Simulation summary

According to DFT (r2SCAN), Cr on Al's site in alpha-Al2O3 (R-3c) (charge -1, 4 unpaired electrons) has a d(Cr–O) for the 5th nearest O atom of 2.17 angstrom, a Cr–O stretching force constant for the 5th nearest O atom of 3.9 eV/Å², a d(Cr–O) for the 6th nearest O atom of 2.19 angstrom and a Cr–O stretching force constant for the 6th nearest O atom of 3.9 eV/Å². According to DFT (PBEsol), Cr replacing In (Cr(In)) in bixbyite In2O3 (Ia-3, cubic) (C2-symmetric In site, neutral, 3 unpaired electrons) has a Cr-O bond length (2 nearest O atoms) of 2.02 angstrom, a d(Cr–O) for the 3rd–4th nearest O atoms of 2.05 angstrom and a distance from Cr to each of its 5th through 6th closest O neighbors of 2.06 angstrom.